[r2SCAN+rVV10] NaAgI2 in I-42d: average volume per atom = 34.3 Å^3/atom